Simulation summary

Compound  Symmetry  experimental value  Theory  Remark  Result
chromium(III) iodide  Pm3̄m, no. 221  CrI3 (hexagonal): density 5.32 g/cm³  PBEsol  -  ρ 5.838 g/cm³; mean nearest-neighbor separation 3.517 Å; a-axis lattice constant 4.974 Å; average distance from the I site to its 12 nearest neighbors 3.517 Å
AgPt₇  Fm3̄m, no. 225  -  HSE06  -  atomic volume 15.3 Å³/atom
GaAuS₂  I4̄2d, no. 122  -  PBEsol  without LO-TO splitting  highest Γ-point phonon frequency 346 1/cm
PtC₂O₄  P2₁/c, no. 14  -  r2SCAN+rVV10  -  strong-absorption onset (α = 10 μm⁻¹) 1.880 eV; power reflection coefficient at 589 nm 22.24 %; index of refraction at 589 nm 2.433; extinction coefficient κ (λ = 589 nm) 0.855; index of refraction at 193 nm 2.085; extinction coefficient κ (λ = 193 nm) 0.882